Calculated properties

crystal & symmetry & case & method & remark & result & observed \\
\hline
MgCu2-type Al$_{2}$Lu & - & - & PBE & - & Poisson's ratio (Hill) 0.203; longitudinal wave velocity of the polycrystalline aggregate 5.051 km s⁻¹; aggregate shear-wave velocity V$_{S}$ 3.083 km s⁻¹; Debye temperature derived from elastic moduli 377.3 K & Debye temperature 269 K (MgCu2 type, from Bloch-Grüneisen fit to resistivity, Bloch-Grüneisen resistivity fit) \\
Hf$_{2}$O$_{6}$PbSr & Amm2 & - & r²SCAN & - & volume 14 Å^3/atom & - \\
Ga$_{3}$LaPd$_{2}$ & P6/mmm & biaxial ε$_{∥}$ = -1.2%, (10$\bar{1}$0) plane & r²SCAN & - & density of states within about 0.2 eV of the Fermi energy 0.388 states/eV per atom; strain energy E$_{s}$ 3.717 meV/atom; mean in-plane stress (negative in compression) -2.663 GPa & - \\
CdZnS2 & R3m & - & PBE & - & density 4.348 g/cm³; mean nearest-neighbour distance 2.411 Å; a-axis length 4.013 Å; unit cell dimension c 19.87 Å; ⟨d$_{NN}$⟩ (S site, 4-fold coordination) 2.469 Å & - \\
Hf$_{2}$NaO$_{6}$Sb & I$\bar{4}$2m & - & PBEsol & - & density 7.775 g/cm³; mean nearest-neighbour distance 2.143 Å; a-axis length 5.579 Å; unit cell dimension c 8.203 Å; ⟨d$_{NN}$⟩ (Sb site, 4-fold coordination) 2.315 Å & - \\
CdGeO$_{7}$SiSn & P1 & - & PET-OMAD-S (machine-learned potential) & - & volume 12 Å^3/atom & - \\
B-type Sc2O3 & C2/m & - & PBEsol & - & energy relative to the R$\bar{3}$c phase 19.27 meV/atom & - \\
W3Mo4 & R3m & - & PBEsol & - & volume 16 Å^3/atom & - \\
Zr2CN & P4/mmm & - & PBE & - & density of states within about 0.4 eV of the Fermi energy 0.252 states/eV per atom; energy relative to the R$\bar{3}$m ordering -1.364 meV/atom & - \\
Al$_{3}$As$_{5}$Ga$_{2}$ & R3m & constrained to the In$_{2}$Al$_{3}$As$_{5}$ lattice & LDA & - & mean nearest-neighbour distance 2.510 Å; ⟨d$_{NN}$⟩ (Ga site, 4-fold coordination) 2.510 Å & - \\
SnPb3Se2Te2 & Pm & - & revPBE & doubtful: it includes the strain energy of another functional's geometry & E$_{f}$ -0.4 eV atom⁻¹ & - \\
AlCoTeSe & P3m1 & - & LDA & - & density 6.756 g/cm³; mean nearest-neighbour distance 2.507 Å; a-axis length 4.103 Å; unit cell dimension c 4.932 Å; ⟨d$_{NN}$⟩ (Al site, 7-fold coordination) 2.662 Å & - \\
ZrTiO4 & Pmmm & +1% uniaxial strain along [001] & r²SCAN & - & longest Zr bond length in the first coordination shell 2.115 Å; strain averaged over the two transverse directions -0.131 % & - \\
Al4AsPSb2 & Pm & at 3 GPa & PBE & - & longest As bond length in the first coordination shell 2.475 Å; dilatation ΔV/V -4.446 % & - \\
N$_{3}$NbV$_{2}$ & P$\bar{6}$ & biaxial ε$_{∥}$ = +1.5%, (0001) plane & rSCAN & - & density of states within about 0.2 eV of the Fermi energy 0.257 states/eV per atom; strain energy E$_{s}$ 9.023 meV/atom; mean in-plane stress (negative in compression) 9.935 GPa & - \\
zinc-blende GeSi & - & - & PBEsol & - & volume 21 Å^3/atom & - \\
C$_{3}$Hf$_{4}$N$_{5}$Zr$_{4}$ & Cm & - & PBEsol & - & E$_{f}$ -1.6 eV atom⁻¹ & - \\
Al$_{2}$InP$_{3}$ & I$\bar{4}$m2 & constrained to the InAl$_{2}$As$_{3}$ lattice & LDA & - & calculated smallest valence-to-conduction band gap at the same k-point 1.382 eV & - \\
CrI$_{3}$ & - & 2D form, under an in-plane biaxial strain of +1.5% & PBE & - & ionization potential (IP) 5.5 eV & - \\
Li2HfMoO6 & R3 & -0.5% uniaxial strain along [0001] & PBEsol & - & volume 11 Å^3/atom & - \\
CdFeMnPb & P4mm & - & PBEsol & - & density of states within about 0.2 eV of the Fermi energy 0.879 states/eV per atom; Fermi-surface average of v$_{F}$ 2.647 10⁵ m/s; DOS spin polarization near E$_{F}$ -62.56 %; highest spin magnetic moment among all atomic sites 3.513 μB & - \\
Sb$_{2}$Si & Pa$\bar{3}$ & - & LDA & - & E$_{f}$ 0.2 eV atom⁻¹ & - \\
F$_{6}$MgRb$_{2}$Zn & P4/mmm & - & PBEsol & - & lowest Γ-point phonon frequency excluding acoustic modes (imaginary reported as negative) 91.41 cm-1; average high-frequency dielectric constant 2.375 & - \\
NbSi$_{4}$Ti$_{2}$Zr & Pm & - & PBE & - & E$_{f}$ -0.8 eV atom⁻¹ & - \\